First-principles data

HSE06 ΔSCF on r2SCAN geometries run on a-Ga-Zn-O (cation ratio Ga:Zn = 1:2), Zn atom (neighbours O at 1.91, 1.99, 1.99 and 2.03 Å; nearest metal Zn at 2.78 Å; 2.46 Å from the defect) at interstitial H (charge +1; as a hydroxyl; nearest metals Zn at 2.5 Å, Zn at 2.5 Å, Zn at 2.5 Å, Zn at 2.9 Å and Ga at 2.9 Å) (remark: not checked against measurements; a learned potential made the glass; without the cell's charged background, about 0.2 eV higher per unit of positive charge) finished: Zn 2p BE shift vs. mean Zn BE of the defect-free film = 0.81 eV